DFT results

[r2SCAN+rVV10] Na₆HgBr₆Cl₂ (Fm-3m, No. 225): V/N = 25.9 Å^3/atom
[DFT (r2SCAN)] TaWMoMn (F-43m): V/N = 14.9 Å^3/atom
[DFT (r2SCAN)] Ba₂Au₄Ge₃As (P-4m2, No. 115): V/N = 22.9 Å^3/atom
[r2SCAN+rVV10] Ba₄SbSe₂Br (I4/mmm, No. 139): V/N = 38.5 Å^3/atom